We ran rev-vdW-DF2 on the band of the bend of SiH bonded to three Si (6 modes per cell) at the reacting site after the step AsH3(g) → AsH2* + H* (at two bonded surface atoms (bare Si and bare Si)) on (110)-oriented silicon with hydrogen surface termination outside the reaction site (computational cell 1.3 nm² in area) (remark: the product may have lower forms) and found that its harmonic freq. (intensity-weighted avg.) is 609 1/cm.

When the band of the twist of CH2 bonded to C and Si (mixed with the rock of CH3 bonded to C; the higher in wavenumber of 2 such; one mode per cell) at the reacting site after the step O-H* + Si(nPr)(OMe)3 → O-Si(nPr)(OMe)2* + MeOH on α-cristobalite SiO2(101) surface with 4.9 single silanol groups per nm² (computational cell 1.6 nm² in area) is calculated with PBEsol (remark: such values missed their lab check in r2SCAN+rVV10; the product may have lower forms), the ω_harm is 1167 1/cm.

We ran rev-vdW-DF2 on the band of the bend of NH bonded to two Si (mixed with the Si-N stretch of NH2 bonded to Hf and Si; the 3rd highest in wavenumber of 4 such; one mode per cell) at the reacting site before the step N-HfCl3* + NH3 → N-HfCl2(NH2)* + HCl (earlier: HfCl4 binds at N-H and loses Cl as HCl) on β-Si3N4(0001) with NH2 and NH coverages of 6.0 and 6.0 nm⁻² (computational cell 1.5 nm² in area) (remark: such values missed their lab check in r2SCAN+rVV10; less sure, as it couples to atoms that were held) and found that its ω_harm is 757 1/cm.

When interstitial H next to interstitial N in 4H-SiC in P63mc (4H polytype, charge 0, Cs symmetry, local vibrational mode: the 3rd highest of 8, mainly a stretch of C-N) is calculated with RPBE at r2SCAN's lattice, the harmonic vibrational wavenumber is 1273 1/cm.

When a N interstitial adjacent to a N interstitial (N_i–N_i) in m-hafnia (charge +2, at a 3-fold site of O, C1 symmetry, local vibrational mode: the 2nd highest of 4) is calculated with HSE06 at r2SCAN's lattice (remark: its lab check passed, but had no case like this), the harmonic vibrational wavenumber is 1300 1/cm.

We ran r2SCAN on Ga on Al's site next to interstitial H in α-Al2O3 in R-3c (charge +1, C1 symmetry, local vibrational mode: the highest of 3, mainly a stretch of O-H) (remark: rough, as the stretch pulls hard on its neighbours) and found that its harmonic vibrational wavenumber is 3191 1/cm, its harmonic LVM frequency ω after D-for-H substitution at the defect is 2323 1/cm and its harmonic vibrational frequency with ¹⁸O substituted for ¹⁶O at an O site 0.99 Å from the defect H atom is 3181 1/cm.

When a H interstitial adjacent to an Y substitutional on Zr (H_i–Y_Zr) in ordered Hf0.5Zr0.5O2 in Pc, #7 (polar orthorhombic phase, Hf and Zr in alternate (001) planes, charge -2, C1 symmetry, local vibrational mode: the highest of 3) is calculated with r2SCAN, the harmonic vibrational wavenumber is 1462 1/cm, the ω_harm (96-site cell, 1 k-point) is 1460 1/cm and the harmonic LVM frequency ω after D-for-H substitution at the defect is 1047 1/cm.